Simulation summary

cubic GaCuRuSc (#216) was studied in DFT-r2SCAN, where its wavelength at the reflectance minimum equals 620 nm and its reflectivity at the dip wavelength equals 41 %.
Within r2SCAN+U, orthorhombic RhNiO₂ (#47) is found to have a wavelength at the reflectance minimum of 410 nm and a reflectivity at the dip wavelength of 38 %.
HfTiCSb (P-6m2) was studied in DFT-r2SCAN, where its wavelength at the reflectance minimum equals 420 nm and its reflectivity at the dip wavelength equals 38 %.
Within DFT-r2SCAN, tetragonal Ni₂MoSi₂ (#127) is found to have a wavelength at the reflectance minimum of 660 nm and a reflectivity at the dip wavelength of 43 %.
Ti5Co4Au (P4/mmm) was studied in DFT-r2SCAN, where its wavelength at the reflectance minimum equals 620 nm and its reflectivity at the dip wavelength equals 45 %.
tetragonal Al₂ZnCu₅ (#141) was studied in DFT-r2SCAN, where its wavelength at the reflectance minimum equals 600 nm and its reflectivity at the dip wavelength equals 24 %.
tetragonal Pt₂IrCr (#123) was studied in DFT-r2SCAN, where its wavelength at the reflectance minimum equals 560 nm and its reflectivity at the dip wavelength equals 58 %.
tetragonal RhFe₂Hf₃ (#123) was studied in DFT-r2SCAN, where its wavelength at the reflectance minimum equals 480 nm and its reflectivity at the dip wavelength equals 46 %.
orthorhombic Pt₂YLa (#38) was studied in DFT-r2SCAN, where its wavelength at the reflectance minimum equals 690 nm and its reflectivity at the dip wavelength equals 34 %.
hexagonal Pd₆NaSi₄ (#187) was studied in DFT-r2SCAN, where its wavelength at the reflectance minimum equals 560 nm and its reflectivity at the dip wavelength equals 46 %.
Within DFT-r2SCAN, VPdPt2 (I4/mmm) is found to have a wavelength at the reflectance minimum of 560 nm and a reflectivity at the dip wavelength of 62 %.
Within DFT-r2SCAN, trigonal Al₆ZnCu₁₀ (#162) is found to have a wavelength at the reflectance minimum of 620 nm and a reflectivity at the dip wavelength of 56 %.
tetragonal Ru₃FeV₂ (#123) was studied in DFT-r2SCAN, where its wavelength at the reflectance minimum equals 650 nm and its reflectivity at the dip wavelength equals 59 %.
tetragonal ZnPdLaGe₂ (#119) was studied in DFT-r2SCAN, where its wavelength at the reflectance minimum equals 600 nm and its reflectivity at the dip wavelength equals 48 %.
tetragonal Ir₃NiY₂P₄ (#115) was studied in DFT-r2SCAN, where its wavelength at the reflectance minimum equals 520 nm and its reflectivity at the dip wavelength equals 37 %.
rhombohedral Ga₅Rh₉Ca₄ (#166) was studied in DFT-r2SCAN, where its wavelength at the reflectance minimum equals 650 nm and its reflectivity at the dip wavelength equals 62 %.